| compound | space group | case | method | remark | result |
|---|---|---|---|---|---|
| FrCdP | P4/nmm | - | BEEF-vdW | - | ΔHf -0.29 eV per atom |
| TiCoNiCu | - | (110) surface slab, around 8 angstroms thick, outermost copper swapped out for aluminum | HISS | - | E_vac − EF 4.59 eV |
| PbSn2TeSe2 | I4/mmm | - | GGA-PBEsol | - | cell volume per atom 29.0 Å3/atom |
| Zr3Ni4Ge2Si2 | Immm | - | r²SCAN | - | lattice parameter a 3.872 Å; lattice parameter b 6.433 Å; unit cell dimension c 12.83 Å; ρ 7.377 g/cc; average distance from each atom to its closest neighbor 2.473 Å; mean bond length at the Zr site for 6-fold coordination 2.772 Å |
| Sr2FeRuO6 | Fm-3m | - | HSE06 | - | cell volume per atom 12.0 Å3/atom |
| Pd3Au | I4/mmm | neutral Au-on-Pd antisite (site 2 of 2), 32-atom cell, Au-rich | HSE06 | doubtful: it includes the strain energy of another functional's geometry | E_f -0.29 eV |
| MgCd2O3 (1 0 0) surface | Cmc2_1 | thickness t = 5.3 Å | GGA-PBEsol | - | ionization energy 5.71 eV |
| Mn3Co5Ni2 | P4/mmm | - | GGA-PBEsol | not the ground state | calculated band-gap energy 0.00 eV |
| Co2NiAl3 | P3m1 | - | EAM (force field) | without LO-TO splitting | ω_max(Γ) 418 1/cm |
| MnPd3Al4 (1 1 0) surface | P4/mmm | thickness t = 4.2 Å | r2SCAN+SOC | - | electronic density of states near the Fermi level (within about 0.2 eV) 0.369 states/eV per atom; maximum spin magnetic moment on a single atom 3.710 Bohr magnetons; magnitude of the largest atomic orbital magnetic moment 0.006 Bohr magnetons |
| LiH2N | C2/c | - | HISS | - | calculated band-gap energy 4.86 eV |
| RbCuCl3 | I4/mcm | (100) surface, 14.1 Å film | r²SCAN | - | surface energy γ 0.16 J/m² |
| MgCd6ZnSe8 | P-42m | neutral Cd monovacancy (site 2 of 3), vs. pure elements, 32 atoms/cell | TM | doubtful: it includes the strain energy of another functional's geometry | E_f 3.37 eV |
| MgAg2GeS4 (1 0 0) surface | I-4 | thickness t = 8.5 Å | HSE06 | - | calculated smallest direct gap 2.589 eV |
| Li3YAs2 | - | (10-10) surface slab, thickness: approx. 11 Å, indexing: ordered cell | vdW-DF-cx | doubtful: the gap is so narrow that the bands may be crossed or inverted | calculated smallest direct gap 0.301 eV |
| HMnCl3 | - | Mn-site Cu in a sheet, substituted fraction x = 1/6 | HSE12 | not the ground state; doubtful | EA 4.98 eV |
| ordered GaP0.75Sb0.25 | Amm2 | Sb-site Te, substituted fraction x = 1/4 | rSCAN | doubtful: it includes the strain energy of another functional's geometry | substitutional energy 0.39 eV |
| Rb2KNbO4 | I-42m | - | r2SCAN0 | - | calculated largest energy gap near the Fermi level 5.673 eV; calculated energy gap between occupied and unoccupied states 5.673 eV |
| Pt5Al (10-10) surface | P-62m | thickness t = 16.6 Å | TASK | - | E_vac − EF 4.97 eV |
| InGaSeTe | P6_3mc | - | r2SCAN+D3(BJ) | - | cell volume per atom 30.1 Å3/atom |
| LaYZnAl | F-43m | - | sX-LDA | - | electronic density of states near the Fermi level (within about 0.4 eV) 0.670 states/eV per atom |
| In8PAs6Sb | Cm | neutral antisite Sb on the As sublattice (site 5 of 6), vs. pure elements, 32 atoms/cell | r²SCAN | - | E_f 0.45 eV |
| Li2CuO2 | C2/m | Li-site Mg, substituted fraction x = 1/12 | PBE0 | - | calculated energy gap between occupied and unoccupied states 0.000 eV; total magnetization of the cell 5 Bohr magnetons; maximum spin magnetic moment on a single atom 0.653 Bohr magnetons |
| Ca2Rh3AlSi4 | P-4m2 | neutral Si monovacancy (site 2 of 3), vs. pure elements, 30 atoms/cell | WC | doubtful: it includes the strain energy of another functional's geometry | E_f 1.87 eV |